Simulation summary

1. ordered InAs0.25P0.75 (Cm, No. 8): optB86b-vdW (remark: doubtful: it includes the strain energy of another functional's geometry) alloy formation enthalpy from the P63mc parent compounds InP and InAs 5.162 meV per atom